DFT results

TPSS run on indium monoantimonide (C2/m) finished: density of states within about 0.2 eV of the Fermi level = 0.527 states/eV per atom, mean Fermi velocity = 11.16 10⁵ m/s
PBE run on Pb3SiGe4 (P-43m), with the lattice vectors of Sn3SiGe4 finished: density of states within about 0.2 eV of the Fermi level = 0.114 states/eV per atom, shear modulus (Hill average) = 24.33 GPa, Young's modulus (Hill average) = 64.29 GPa, elastic constant C11 = 81.41 GPa, elastic constant C12 = 49.09 GPa, elastic constant C44 = 32.01 GPa